Crystal & Space group & Method & Result \\
\hline
strontium silver germanide SrAg$_4$Ge$_2$ & Cmmm & PET-OMat-S (machine-learned potential) & VRH shear modulus G 22.07 GPa; Young's modulus (Voigt–Reuss–Hill average) 59.12 GPa; Poisson's ratio (Hill) 0.339; longitudinal wave speed c$_L$ in a polycrystal 3.477 km/s; S-wave velocity of the polycrystalline material 1.714 km/s; Θ$_D$ (elastic) 207.7 K \\
MoRu7 & P-6m2 & PET-MAD-S 1.6 (machine-learned potential) & VRH shear modulus G 117.6 GPa; Young's modulus (Voigt–Reuss–Hill average) 304.5 GPa; elastic stiffness constant C$_{11}$ 402.7 GPa; elastic stiffness constant C$_{12}$ 176.0 GPa; elastic stiffness constant C$_{13}$ 144.9 GPa; elastic stiffness constant C$_{33}$ 495.0 GPa \\